formula & symmetry & system & method & remark & result \\
\hline
monoclinic ZrO2 & P21/c & vacancy of Zr, charge -1, spin 1/2, about C1 symmetry, nucleus: O with 1 O at 1.31 Å and 2 Zr at 2.20 to 2.39 Å, 1.31 Å from the atom with the most spin & PBEsol on HSE06 geometries & the state is in doubt & ¹⁷O isotropic hyperfine coupling constant -15.8 MHz; ¹⁷O dipolar hyperfine coupling T (A∥ = a$_{iso}$ + 2T) -56.4 MHz; nuclear quadrupole coupling constant of ¹⁷O -12.9 MHz; spin density integrated over the atom's Voronoi cell 0.336 electrons \\
amorphous ternary oxide containing indium and zinc in a mole ratio of 1 to 3 & - & O atom (bonded to 4 Zn; 3.34 Å from the defect) (the higher in coupling of 2 such) at an O vacancy (charge 0; the missing O was bonded to 1 In and 3 Zn; nearest metals Zn at 1.7 Å, Zn at 1.8 Å, In at 2.0 Å, Zn at 2.4 Å and In at 3.3 Å) & LAK on r2SCAN geometries & such values missed their lab check; a learned potential made the glass & C_Q(¹⁷O) 2.09 MHz \\
CH$_4$ surface species on an WSi$_2$(112) slab (tetragonal, Si-terminated) & - & - & rev-vdW-DF2 & - & zero-point energy change on adsorption (ΔZPE) 0.02 eV; net adsorbate charge (Bader partitioning of the electron density) -0.03 e; work function change upon adsorption at one adsorbate per 1.24 nm² -0.02 eV; top harmonic vibrational frequency of the adsorbed species 3054 cm⁻¹ \\
surface of monoclinic P21/c Hf$_{0.5}$Zr$_{0.5}$O$_2$ cut parallel to the (111) plane & - & with water at a chemical potential of -1.0 eV from a free molecule's energy at 0 K, lowest termination found & r2SCAN+rVV10 & this method missed its lab check & surface energy 1.10 J/m² \\
MoNCl$_2$ adsorbate on the mixed molybdenum/nitrogen termination of beta-Mo$_2$N(001) & - & - & rev-vdW-DF2 & this method missed its lab check & formation energy ΔE$_f$ with respect to solid molybdenum and gaseous HCl, NH$_3$ and H$_2$ -2.98 eV \\
Ni$_2$Ga$_3$ & P$\bar{3}$m1, no. 164 & - & r2SCAN & not checked against measurements & λ$_e$-ph 0.178; λ$_{tr}$ (∥ a) 0.196; transport electron-phonon coupling constant λ$_{tr}$ along c 0.174; logarithmic average phonon frequency ω$_{log}$ 18.8 meV \\
amorphous InGaZnO4 & - & Ga atom (bonded to 4 O; 3.25 Å from the defect) at interstitial H (charge -1; as H on metal; nearest metals Ga at 1.6 Å, Zn at 1.8 Å, Ga at 2.9 Å, In at 3.0 Å and Ga at 3.2 Å) & LAK on r2SCAN geometries & such values missed their lab check; a learned potential made the glass; usually not the lowest form at this charge & ⁷¹Ga NMR quadrupolar coupling parameter C_Q 14.6 MHz \\
electron-induced cleavage of a free Ir(CO)$_3$ molecule into neutral Ir(CO)$_2$, the CO⁺ fragment ion and 2 outgoing electrons & - & - & B2GP-PLYP-D3(BJ)//ωB97X-D3(BJ) & not checked against measurements & reaction threshold energy from thermochemistry at 0 K 15.54 eV \\